Computed values

AlSiTe3 [C2/m] by r2SCAN+rVV10 (remark: without LO-TO splitting) → highest phonon wavenumber at q = 0 (without LO–TO splitting) 503 cm-1